r2SCAN meta-GGA run on MoIr3 (P63/mmc), -1% biaxial strain in the (0001) plane finished: unit-cell parameter a = 5.457 Å, lattice constant c = 4.423 Å, mass density = 19.58 g/cm^3, ⟨d_NN⟩ = 2.714 Å, minimum first-shell coordination distance d_min of Mo = 2.717 Å, longest Mo–X distance (X = first-shell neighbor) = 2.729 Å [experimental value: unstrained MoIr3 (MgCd3 type, P63/mmc): a = 5.487, c = 4.385 Å]
HSE06 hybrid DFT run on tetragonal SrTe3 (P-42_1m, No. 113) finished: unit-cell parameter a = 7.874 Å, lattice constant c = 4.277 Å, mass density = 5.891 g/cm^3, ⟨d_NN⟩ = 2.971 Å, minimum first-shell coordination distance d_min of Sr = 3.531 Å, longest Sr–X distance (X = first-shell neighbor) = 4.277 Å
MACE-MPA-0 (machine-learned potential) run on CdHfSi2O7 (C2) finished: enthalpy of formation = -2.88 eV atom⁻¹
WC run on cubic ordered Ta2.75Nb0.25Cr (Pm-3m, No. 221), +2% strain applied along the [111] axis finished: mean density of states in a window of roughly ±0.4 eV centred on E_F = 1.238 states/eV per atom